Calculated properties

We ran r2SCAN+rVV10 on the reaction NH2* + ethanedithiol → C2H5S2* + NH3 (ethanedithiol = 1,2-ethanedithiol) on amorphous Si3N4 surface with 4.3 NH2 nm⁻² and 4.3 NH nm⁻² (1.16 nm² cell) (remark: one patch of a glass that a learned potential made; the saddle covers only part of the step; the slab has a lower form) and found that its dTS(H–N) of the bond formed in the reaction is 1.02 angstrom, its dTS(Si–S) of the bond formed in the reaction is 2.72 angstrom, its dTS(S–H) of the bond cleaved in the reaction is 2.52 angstrom, its dTS(Si–N) of the bond cleaved in the reaction is 1.87 angstrom, its lower bound on the saddle-point imaginary frequency is 82 1/cm and its ΔZPE‡ relative to the separated reactants is 0.12 eV.
When an isolated system of one neutral molybdenum atom and one neutral bismuth atom (lowest electronic state found, head-on collision, by centre-of-mass energy) is calculated with scalar-relativistic CCSD(T) (remark: not checked against measurements; lacks spin-orbit coupling, which matters here), the minimum approach distance at an energy of 1 eV is 2.107 angstrom, the minimum approach distance at an energy of 3 eV is 2.007 angstrom, the minimum approach distance at an energy of 10 eV is 1.820 angstrom, the minimum approach distance at an energy of 30 eV is 1.582 angstrom and the minimum approach distance at an energy of 100 eV is 1.275 angstrom.
We ran transition-state theory on rev-vdW-DF2//r2SCAN+rVV10 (no better than guessing on published processes) on the initial uptake of MoCl5 after the inhibitor pyridine (100 Pa; a full layer wherever it stays) on bare (001) face of TiSi2 in the C54 structure versus a-SiO2 with an areal OH density of 4.1 nm⁻² (precursor at 10 Pa) (remark: this method missed its lab check on sticking probabilities; first steps on ideal surfaces, not a film's selectivity; one patch of a glass that a learned potential made; the slab has a lower form; this approach missed its lab check on selectivity; uptake on SiO2 may be too low; uptake on TiSi2(001) is rough) and found that its lg of the uptake rate on TiSi2(001) relative to that on SiO2, at 250 °C is 2.0.
When an isolated SnO2(001) slab of 4 cation planes built from the α-PbO2-like Pbcn phase (indexed on a 4.7 × 5.7 × 5.2 Å cell, bare) is calculated with r2SCAN+rVV10 (remark: not checked against measurements; it may have no barrier to the lower form; only metastable), the separation of cation layers 1 and 2 (layer 1 at the face with the higher vacuum level) is 2.589 angstrom, the separation of cation layers 2 and 3 (layer 1 at the face with the higher vacuum level) is 2.670 angstrom and the separation of cation layers 3 and 4 (layer 1 at the face with the higher vacuum level) is 2.622 angstrom.
When the O2 interstitial in amorphous Ga-Zn oxide with a cation ratio of Ga:Zn = 2:1 (at a site beside a void where it rests at charge 0 as a triplet O2 molecule, with O bonded to no metal, and O bonded to no metal, Fermi level at the conduction band minimum, against O2 gas) is calculated with HSE06 (relaxed in HSE06) (remark: a learned potential made the glass; not checked against measurements, and a related check on crystals missed; without dispersion; one site in one model), the formation energy in charge state 0 is 0.20 eV, the formation energy in charge state -1 is -0.68 eV and the formation energy in charge state -2 is -1.15 eV.
We ran r2SCAN ΔSCF on an O atom (bonded to 1 Ti at 1.90 Å and 2 Hf at 2.02 to 2.04 Å; 1.8 Å into the monoclinic HfO2(001) from the electrode's outer plane) in a stack of monoclinic HfO2(001) sandwiched between Ti3AlC(001) electrodes (remark: atoms' shifts narrowly missed their lab check; one small model of the interface; the stack's own moments are left out; the shift's zero is unsure by a few tenths of an eV) and found that its O 1s binding energy shift relative to the average in monoclinic HfO2(001) at 3 to 5.5 Å from the metal is -0.72 eV.
We ran PBEsol on HSE06 geometries on Co replacing Ga (Co_Ga) in wurtzite GaN in P6_3mc, no. 186 (charge 0, spin 2, about Cs symmetry, nucleus: Ga with 4 N at 1.94 to 1.95 Å, 3.18 Å from the atom with the most spin, mean of 2 alike, the higher in isotropic coupling's size of 2 such) (remark: not a gapped ground state in this method; the isotropic part lacks core polarization) and found that its gallium-69 contact hyperfine constant is 6.26 MHz and its dipolar hyperfine coupling T(⁶⁹Ga) (A∥ = A_iso + 2T) is 1.32 MHz.
We ran ωB97M-V/C-PCM//B3LYP-D4 on Ge-O bond cleavage in Ge(OH)3-OH by HCl in aqueous solution (3 further explicit waters, etchant at 1 mol/L, its parts already together, associative path) (remark: this method missed its lab check; in ωB97M-V/SMD it lies below a neighboring minimum, so is no barrier from that side) and found that its G_rel of the 2nd TS (H transfer, 25 °C, reference: reactants at infinite separation) is 4.4 kJ/mol.
When B replacing Ge (B_Ge) in cristobalite-like GeSe2 in I-42d, no. 122 is calculated with HSE06 (remark: a further charge may be stable; not checked against measurements), the highest stable charge state is 1 e and the lowest stable charge state is -1 e.
When the Si(OH)3-OSi(OH)3 cluster model of SiO2 at the first transition state of silicon–oxygen bond scission by OH⁻ in water (3 further explicit waters, etchant at 1 mol/L, associative path; at this point: Si-O forms and H transfer) is calculated with ωB97M-V/SMD//B3LYP-D4, the WBI(Si–O_leaving) is 0.66, the intrinsic atomic orbital partial charge on the central silicon atom is 1.87 e, the IAO-derived partial atomic charge on the O being displaced is -1.04 e and the Wiberg bond order (WBO) of the forming silicon–oxygen bond is 0.43.
We ran CCSD(T)//PBE0-D3(BJ) on the gas-phase reaction PH2(SMe) → PH + MeSH (remark: not checked against measurements) and found that its reaction enthalpy change, ΔH_rxn (298 K) is 220.2 kJ/mol.
When Zr2Ir in I4/mcm (r2SCAN structure) is calculated with r2SCAN + Boltzmann transport with a constant mean free path (remark: not checked against measurements; the lattice has imaginary phonons at 295 K in one or more functionals), the transverse orbital magnetoresistance Δρ/ρ at Bλ = 100 T nm (averaged over three axes) is 1.8 %, the transverse orbital magnetoresistance Δρ/ρ at Bλ = 1000 T nm (averaged over three axes) is 47 %, the ordinary (orbital) longitudinal magnetoresistance averaged over three axes at a field–mean-free-path product of 100 T nm is 0.89 % and the ordinary (orbital) longitudinal magnetoresistance averaged over three axes at a field–mean-free-path product of 1000 T nm is 15 %.
We ran PBEsol on the band of the torsion of OH bonded to Hf (mixed with the bend of OH bonded to Hf; the higher in wavenumber of 2 such; one mode per cell) at the reacting site after the step O-H* + HfI4 → O-HfI3* + HI on HfO2(-111) (monoclinic, hydroxylated, terminal OH 2.3/nm², bridging OH 2.3/nm²) (1.3 nm² cell) (remark: not checked against measurements; the product may have lower forms; rough, from few k-points) and found that its infrared intensity per cell, sum of the two in-plane polarizations is 35 km/mol.
When an isolated system of one neutral ruthenium atom and one neutral barium atom (lowest electronic state found, head-on collision, by centre-of-mass energy) is calculated with scalar-relativistic MP2 (remark: not checked against measurements), the minimum approach distance at an energy of 30 eV is 1.438 angstrom, the minimum approach distance at an energy of 100 eV is 1.204 angstrom, the minimum approach distance at an energy of 300 eV is 0.974 angstrom and the minimum approach distance at an energy of 3000 eV is 0.519 angstrom.
When the process CH3C(O)OOH + GeH(OH)(SiH3)2 → CH3COOH + Ge(OH)2(SiH3)2 in the aqueous phase (undissociated molecules at 1 mol/L in pure water, no explicit solvent) is calculated with ωB97M-V/SMD//B3LYP-D4 (remark: checked against only a few measurements), the Gibbs free energy of reaction at 25 °C is -376.1 kJ/mol and the electronic reaction energy is -383.8 kJ/mol.
When the Σ3 (331)/(5 5 11)[1-10] asymmetric tilt grain boundary in fcc Cu is calculated with PBEsol + Landauer transport (remark: the same calculation in r2SCAN missed its lab check), the RA product is 0.0946 fΩ m², the average electron reflection coefficient, incident from the (331) grain is 10.8 %, the average electron reflection coefficient, incident from the (5 5 11) grain is 8.72 % and the specific Landauer conductance (per unit area) is 1.034 ×10¹⁵ S/m².
We ran PBEsol ΔSCF on r2SCAN+rVV10 geometries on a surface O atom (bonded to H and 2 Al, and to Ta of the adsorbate; donating 2 H bonds to O; level with the adsorbate-free surface's top heavy atom; O-Al 1.92 to 2.00 Å, O-adsorbate Ta 2.21 Å) beside the adsorbed product of the step O-H* + TaCl5 → O-TaCl4* + HCl on surface-hydroxylated (0001) α-Al2O3 (areal density of bridging OH = 15.3 nm⁻²) (coverage 0.73 per nm²) (remark: its lab check passed, but had no case like this; the product may have lower forms) and found that its oxygen 1s ionisation energy referred to the adsorbate-free surface's vacuum level after calibration against a single measured line is 536.28 eV and its XPS chemical shift of O 1s from the substrate component is 1.94 eV.
We ran PBEsol (partly with r2SCAN force constants) + T-matrix and Boltzmann transport on Mg replacing Si (Mg_Si) in 3C-CSi in F-43m, no. 216 (charge -2, no free-carrier scattering, 1e20 defects/cm³) (remark: the same calculation in r2SCAN missed its lab check on dopants that give free carriers; the defect's scattering is probably a little low; may not be converged in the phonon mesh) and found that its lattice thermal conductivity κL at 300 K including only the force-constant perturbation of the defect is 303 W/m·K.
We ran PBEsol on HSE06 geometries on the Fe–Ge complex (Fe_i–Ge_Si) in diamond cubic Si (charge +1, spin 3/2, about Cs symmetry, nucleus: Si with 4 Si at 2.33 to 2.35 Å, 4.8 Å from the atom with the most spin) (remark: the isotropic part lacks core polarization) and found that its isotropic hyperfine interaction with the ²⁹Si nucleus is -0.75 MHz and its anisotropic HF interaction constant b for ²⁹Si (defined by A∥ = a + 2b) is -1.48 MHz.
We ran transition-state theory on r2SCAN+rVV10 (no better than guessing on published processes) on the initial uptake of tricarbonyl(trimethylenemethane)ruthenium after the inhibitor aniline (100 Pa; a full layer wherever it stays) on bare NiSi(010), in the setting Pnma, whose b is the shortest axis versus amorphous SiO2 with 4.1 OH per nm² (precursor at 10 Pa) (remark: this method missed its lab check on sticking probabilities; first steps on ideal surfaces, not a film's selectivity; one patch of a glass that a learned potential made; the limits are for a further step that takes 1 s or no time; the reference surface relaxed to a lower form; the slab has a lower form; this approach missed its lab check on selectivity; uptake on NiSi(010) is rough) and found that its lower limit of log10 of the uptake rate on NiSi(010) over that on SiO2 at 150 °C is -13.8, its lower limit of log10 of the uptake rate on NiSi(010) over that on SiO2 at 250 °C is -13.9, its lower limit of log10 of the uptake rate on NiSi(010) over that on SiO2 at 350 °C is -13.9, its upper limit of log10 of the uptake rate on NiSi(010) over that on SiO2 at 150 °C is -3.1, its upper limit of log10 of the uptake rate on NiSi(010) over that on SiO2 at 250 °C is -1.2 and its upper limit of log10 of the uptake rate on NiSi(010) over that on SiO2 at 350 °C is 0.8.
We ran RPBE//r2SCAN+rVV10 on the removal of one surface atom as GaF(g) on initially bare GaAs(110), after adsorbing 8.9 HF per nm² (1.35 nm² cell) (remark: not checked against measurements; an upper bound) and found that its lowest removal energy found among the sites, with any ligands supplied by the surface is 1.79 eV.
We ran harmonic transition-state theory on r2SCAN+rVV10//rev-vdW-DF2 on CH3CH* → CH3* + CH* on TiSi(210) (Si-term., b < c < a) (remark: the same calculation in rev-vdW-DF2 missed its lab check on barriers) and found that its log10 k_fwd (s⁻¹) at 200 °C is -4.0, its log10 k_fwd (s⁻¹) at 300 °C is -0.9, its log10 k_fwd (s⁻¹) at 400 °C is 1.4 and its base-10 logarithm of the per-site reverse rate constant in s⁻¹ at 300 °C and unit coverages is 2.7.
We ran r2SCAN+rVV10 on rescaled r2SCAN geometries on F trapped at a vacancy of Ti in TiSi2 in Cmcm (F next to 1 Si, host Si displaced off the lattice sites) (remark: not checked against measurements) and found that its ZPE-uncorrected E_bind(F_i–vacancy) with attraction taken as positive is 1.82 eV and its F–vacancy binding energy (relative to interstitial F, positive for attraction, with r2SCAN ZPE correction) is 1.83 eV.
We ran rev-vdW-DF2//r2SCAN+rVV10 on the reaction [C5H4N]* + Ru(tmm)(CO)3 → [C5H4N]Ru(tmm)(CO)2* + CO (Ru(tmm)(CO)3 = tricarbonyl(trimethylenemethane)ruthenium) at a full inhibitor layer of pyridine (bound by pyridine → C5H4N* + ½ H2; 4.5 per nm²) on bare TiN(100) (1.78 nm² cell) (remark: not checked against measurements; from a constrained structure, not a true saddle) and found that its saddle-point energy relative to the isolated reactants is 6.52 eV.